DFT results

| crystal | space group | system | functional | result |
|---|---|---|---|---|
| CuWS4 | P2/c | - | DFT-r2SCAN | unit-cell edge length a 5.332 Å; lattice parameter b 7.048 Å; unit cell dimension c 5.884 Å; density 5.643 g/cm3; ⟨dNN⟩ 2.292 Å; β (conventional cell) 91.37 degrees |
| rhombohedral Y₃ScO₆ | R-3 | +2.25% (10-10) biaxial strain | LDA (VWN) | calculated band gap Eg 4.24 eV |
| monoclinic Sc₂Nb₂Fe₂SiGe₃ | Cm | +1.5% (100) biaxial strain | r2SCAN+SOC | DOS within ~0.2 eV of EF 0.659 states/eV per atom |
| CaBiSbB2O7 | R3 | - | DFT-HSE06 | volume per atom 12.6 Å^3/atom |
| Ag2AlGaO4 | P2/m | - | DFT-HSE06 | calculated band gap Eg 2.42 eV |
| trigonal Mg₂CdZnO₄ | P3m1 | +2.4% (0001) biaxial strain | vdW-DF-cx | calculated minimum direct energy gap 0.836 eV |
| chalcopyrite CdGeAs₂ | - | under 0.5 GPa | DFT-HSE06 | volume per atom 25.1 Å^3/atom |
| cubic Cs₂KSbF₆ | Fm-3m | - | DFT-HSE06 | calculated band gap Eg 5.38 eV |